Calculated properties

At the r²SCAN+rVV10 level, the band of the antisymmetric C-H stretch of CH3 bonded to Si (2 modes per cell) at the reacting site after the step SiH3CH3(g) → SiH2CH3* + H* (at the two atoms of one dimer (bare Si and bare Si)) on clean Si0.25Ge0.75(001)-2×1 (2.5 nm² cell) (remark: not checked against measurements; the product may have lower forms) shows an absolute IR intensity A per cell (E-field perpendicular to the surface) of 3.4 km/mol.

According to r²SCAN+rVV10, the band of the rock of CH3 bonded to N (mixed with the bend of CH bonded to two C and Hf; antisymmetric N-C stretch of CH3 bonded to N; the 2nd highest in wavenumber of 3 such; 8 modes per cell) at the reacting site after the step HfCp(NMe2)3 → Hf(C5H5)(NMe2)2* + NMe2* on bare buckled-dimer Si(100)-p(2×2) surface (in-plane cell area of 1.2 nm²) (remark: not checked against measurements; the product may have lower forms) has an absolute IR intensity A per cell (E-field perpendicular to the surface) of 4.2 km/mol.

At the PBEsol level, the band of the bend of CH bonded to two C and O (mixed with the umbrella of CH3 bonded to C; 2 modes per cell) at the reacting site after the step O-SiMe3* + AlMe2(OiPr) → O-AlMe(OiPr)* + SiMe4 (earlier: SiMe3(NMe2) binds at O-H and loses NMe2 as HNMe2) on Q³ α-cristobalite SiO2(101) surface (4.9 SiOH nm⁻²) (in-plane cell area of 1.6 nm²) (remark: not checked against measurements; the product may have lower forms) shows an absolute IR intensity A per cell (E-field perpendicular to the surface) of 7.0 km/mol.

At the PBEsol level, the band of the antisymmetric C-H stretch of CH2 bonded to C and Zn (mixed with the antisymmetric C-H stretch of CH3 bonded to C; one mode per cell) at the reacting site after the step ZnEt2 → ZnEt* + Et* on bare Mo(110) (1.1 nm² cell) (remark: not checked against measurements; the product may have lower forms) shows an absolute IR intensity A per cell (E-field perpendicular to the surface) of 2.4 km/mol.

At the rev-vdW-DF2 level, the band of the antisymmetric deformation of CH3 bonded to N (mixed with the umbrella of CH3 bonded to N; 16 modes per cell) at the reacting site after the step Hf(NMe2)4 → Hf(NMe2)3* + NMe2* on bare buckled-dimer Ge(100)-p(2×2) surface (in-plane cell area of 1.3 nm²) (remark: not checked against measurements; the product may have lower forms) shows an absolute IR intensity A per cell (E-field perpendicular to the surface) of 20 km/mol.

According to PBEsol, the band of the O-H stretch of OH bonded to Ga (one mode per cell) at the reacting site before the step O-GaMe2* + H2O → O-GaMe(OH)* + CH4 (earlier: GaMe3 binds at O-H and loses Me as CH4) on a-InGaZnO4 surface at a coverage of 6.9 OH/nm² (in-plane cell area of 1.2 nm²) (remark: not checked against measurements; one small patch, and a learned potential made the glass; noisy force constants) has an absolute IR intensity A per cell (E-field perpendicular to the surface) of 9.3 km/mol.

At the r²SCAN+rVV10 level, the band of the rock of CH3 bonded to Si (mixed with the antisymmetric Si-C stretch of CH3 bonded to Si; the 2nd highest in wavenumber of 3 such; 2 modes per cell) at the reacting site after the step O-H* + SiMe3(NMe2) → O-SiMe3* + HNMe2 on O-terminated TiN(111) (a full O layer at the next N sites) with H on 1/3 of the O atoms (in-plane cell area of 0.9 nm²) (remark: not checked against measurements; an idealized termination; the product may have lower forms) shows an absolute IR intensity A per cell (E-field perpendicular to the surface) of 0.0 km/mol.

At the r²SCAN+rVV10 level, the band of the Hf-Cl stretch of Cl bonded to Hf (one mode per cell) at the reacting site after the step HfCl4 → HfCl3* + Cl* on bare GaN(10-10) surface (in-plane cell area of 1.0 nm²) (remark: not checked against measurements; the product may have lower forms; less sure, as it couples to atoms that were held) shows an absolute IR intensity A per cell (E-field perpendicular to the surface) of 24 km/mol.

According to r²SCAN+rVV10, the band of the bend of OH bonded to two Zr (the 3rd highest in wavenumber of 4 such; 3 modes per cell) at the reacting site after the step O-H* + MoO2Cl2 → O-MoO2Cl* + HCl on hydroxylated monoclinic ZrO2(001), with 7.5 bridging OH per nm² (1.1 nm² cell) (remark: not checked against measurements; the product may have lower forms) has an absolute IR intensity A per cell (E-field perpendicular to the surface) of 27 km/mol.

At the PBEsol level, the band of the skeletal bend at N bonded to two C and two W (mixed with the antisymmetric W-N stretch of N bonded to two C and two W; the lower in wavenumber of 2 such; one mode per cell) at the reacting site after the step SiMe3(NMe2) → SiMe3* + NMe2* on W(110), with half a layer of O in threefold hollows (2×1) (1.1 nm² cell) (remark: not checked against measurements; the product may have lower forms) shows an absolute IR intensity A per cell (E-field perpendicular to the surface) of 0.0 km/mol.

According to rev-vdW-DF2, the band of the umbrella of CH3 bonded to Al (the higher in wavenumber of 2 such; 4 modes per cell) at the reacting site after the step O-SiMe3* + Al2Me6 → O-Al2Me5* + SiMe4 (earlier: SiMe3(NMe2) binds at O-H and loses NMe2 as HNMe2) on hydroxylated (0001) surface of α-Al2O3 at a bridging OH coverage of 15.3 nm⁻² (in-plane cell area of 1.4 nm²) (remark: not checked against measurements; the product may have lower forms) has an absolute IR intensity A per cell (E-field perpendicular to the surface) of 43 km/mol.

According to rev-vdW-DF2, the band of the Al-O stretch of O bonded to Al and two Hf (mixed with the skeletal bend at Hf bonded to six O; one mode per cell) at the reacting site after the step O-H* + AlEt3 → O-AlEt2* + C2H6 on hydroxyl-terminated monoclinic HfO2(-111) with 2.3 terminal and 2.3 bridged OH per nm² (in-plane cell area of 1.3 nm²) (remark: not checked against measurements; the product may have lower forms) has an absolute IR intensity A per cell (E-field perpendicular to the surface) of 100 km/mol.

According to r²SCAN+rVV10, the band of the symmetric N-H stretch of hydrogen-bonded NH2 bonded to Si (one mode per cell) at the reacting site before the step N-H* + Hf(NMe2)4 → N-Hf(NMe2)3* + HNMe2 on amorphous Si3N4 with 4.3 NH2 and 4.3 NH per nm² (1.2 nm² cell) (remark: not checked against measurements; one small patch, and a learned potential made the glass) has an absolute IR intensity A per cell (E-field perpendicular to the surface) of 2.3 km/mol.

According to PBEsol, the band of the twist of SiH2 bonded to two Si (mixed with the wag of SiH2 bonded to two Si; one mode per cell) at the reacting site after the step Si2H6(g) → Si2H5* + H* (at the two atoms of one dimer (bare Si and bare Si)) on clean Si0.75Ge0.25(001)(2×1) (in-plane cell area of 2.4 nm²) (remark: not checked against measurements; the product may have lower forms) has an absolute IR intensity A per cell (E-field perpendicular to the surface) of 0.1 km/mol.

At the PBEsol level, the band of the O-H stretch of weakly hydrogen-bonded OH bonded to Hf and two La (one mode per cell) at the reacting site after the step O-H* + HfCl4 → O-HfCl3* + HCl on hydroxyl-terminated hexagonal La2O3(0001) with a surface OH density of 10.0 nm⁻² (in-plane cell area of 1.2 nm²) (remark: not checked against measurements; one of several forms of this termination; the product may have lower forms; rough, from few k-points) shows a total in-plane IR intensity per cell (both components added) of 16 km/mol.

At the r²SCAN+rVV10 level, the band of the bend of IrH bonded to 9 Ir and Si (the higher in wavenumber of 2 such; one mode per cell) at the reacting site before the step SiH2Cl* → SiH2* + Cl* (earlier: SiH2Cl2 dissociates at its bond to Cl) on pristine Ir(111) (in-plane cell area of 1.0 nm²) (remark: not checked against measurements; one H had left the Si atom beforehand, which the equation doesn't show) shows an absolute IR intensity A per cell (E-field perpendicular to the surface) of 3.5 km/mol.

At the PBEsol level, the band of the bend of CH bonded to two C and Pt (mixed with the C-C stretch of CH bonded to two C and Pt; the highest in wavenumber of 7 such; one mode per cell) at the reacting site after the step Pt(MeCp)Me3 → Pt(MeCp)Me2* + Me* on O/Ru(0001) at θ = 1/4 ML, hcp hollow sites, (2×2) (in-plane cell area of 1.0 nm²) (remark: not checked against measurements; the product may have lower forms) shows an absolute IR intensity A per cell (E-field perpendicular to the surface) of 0.0 km/mol.

At the PBEsol level, the band of the antisymmetric C-H stretch of CH3 bonded to N (2 modes per cell) at the reacting site before the step NMe2* + H* → HNMe2 (earlier: HNMe2 dissociates at a bond to H) on pristine Rh(111) (in-plane cell area of 1.0 nm²) (remark: not checked against measurements) shows an absolute IR intensity A per cell (E-field perpendicular to the surface) of 0.0 km/mol.